Simulation summary

When the (Cu_i + Sn_Si) complex in quartz (silica) [P3221, trigonal] (charge +2, spin 1/2, about C1 symmetry, nucleus: O with 2 Si at 1.65 to 1.67 Å and 1 Cu at 2.22 Å, 2.22 Å from the atom with the most spin) is calculated with r²SCAN on HSE06 geometries (remark: the sign means little, as η is near 1), the eQV_zz/h at the ¹⁷O nucleus is -4.31 MHz. We ran HSE06 on an O vacancy near the interface of HfO2 on GaN(0001) (0.8 Å into the amorphous HfO2 from interface 1, the Ga face, (0001), of GaN against HfO2, at a site bonded to 1 Ga + 2 Hf) (remark: one site in one model; this method missed its lab check) and found that its isotropic Hf-177 hyperfine coupling constant of the atom with the largest spin density, charge state -1 is 21.6 MHz. We ran DD-PBE0 on HSE06 geometries on the (Ga_Al + Ca_Al) complex in aluminum nitride (AlN) (charge +1, spin 1, about C1 symmetry, nucleus: Al with 4 N at 1.85 to 1.91 Å, 3.93 Å from the atom with the most spin) and found that its quadrupole coupling constant C_Q(²⁷Al) is 6.47 MHz and its spin density integrated over the atom's Voronoi cell is -0.005 electrons. When perovskite BaTiO3 ((001) film clamped to the lattice of LaNiO3, space group P4mm, pseudocubic axes a ≤ b) is calculated with r²SCAN+rVV10 (remark: not checked against measurements; the cell is polar, so this may be a frozen ferroelectric's response), the polarization estimated from nominal ionic charges is 47.4 μC cm⁻². We ran PBE0-D3(BJ) on r²SCAN+rVV10 geometries on the reaction Sc-O + HF → Sc-F + H-O of one molecule with one Sc-O bond in Sc2O3 glass (at one 2.18 Å bond chosen for a low-lying TS, where the attacked Sc has 7 O neighbors and the leaving O has 4 Sc, at 98°, 104° and 143° to the bond) (remark: a learned potential made the glass; the molecule falls apart with no barrier; the attacked bond doesn't fully break) and found that its calculated HOMO–LUMO gap of the product cell at Γ is 5.95 eV. We ran PBEsol on the band of the antisymmetric Ta-N stretch of NH bonded to three Ta (the lower in wavenumber of 2 such; 17 modes per cell) on θ-TaN(0001), with a full layer of NH in the places of the next N (0.9 nm² cell) (remark: an idealized termination) and found that its avg. bond length (stretching bonds) is 2.093 Å. When a B_Si center in sinoite (disilicon dinitride oxide) (spin-polarized, total moment 1 μB at charge state 0 and 0 μB at charge state -1) is calculated with HISS (remark: such values missed their lab check), the Franck–Condon shift d_FC in charge state 0, from the geometry of charge state -1 is 1.09 eV, the Huang–Rhys factor on the q = 0 potential energy surface, starting from the q = -1 structure is 14, the effective mode energy in charge state 0, one-dimensional 0/-1 configuration coordinate is 72 meV, the Franck–Condon shift d_FC in charge state -1, from the geometry of charge state 0 is 1.26 eV, the Huang–Rhys factor on the q = -1 potential energy surface, starting from the q = 0 structure is 14 and the effective mode energy in charge state -1, one-dimensional 0/-1 configuration coordinate is 82 meV. We ran r²SCAN on Sb substituting for Si at the coincidence interface of tetragonal MoSi2(110) with bcc Ta(110) (substituting for Si 1.2 Å from the interface plane, one solute atom per 1.06 nm², matched at 3:7 surface cells, rotated by 24.7°, Ta strained by 1.4% and -3.1%) (remark: not checked against measurements; an idealized interface, with no sites tried inside the Ta) and found that its energy of the segregated solute minus that of the solute on a substitutional site in bulk MoSi2 is -0.27 eV.